Computed values

| compound | space group | case | theory | result |
|---|---|---|---|---|
| MoMnZnAl9 | P-6m2 | - | revPBE | net moment 0.1 μB/atom |
| TiHfO4 | Cmmm | - | PBE | volume 12 Å³/atom |
| alpha-cristobalite AlPO4 | - | - | PBE | energy relative to the I-4 structure 2.48 meV/atom |
| Nb2TaCN2 | Imm2 | +1.5% (001) biaxial strain | r2SCAN | longest distance from C to its first shell of neighbours 2.228 Å; strain normal to the (001) plane -1.374 % |